Calculated properties

m-HfO$_{2}$, complex of an aluminum atom occupying a hafnium lattice site and a niobium atom occupying a hafnium lattice site (Al$_\text{Hf}$–Nb$_\text{Hf}$), ground-state structure at each charge state q
functional: r2SCAN
remark: not checked against measurements
relaxation volume (charge -1, Fermi level at the valence band top): -4.3 Å³
relaxation volume (charge -1, Fermi level at the conduction band bottom): -5.1 Å³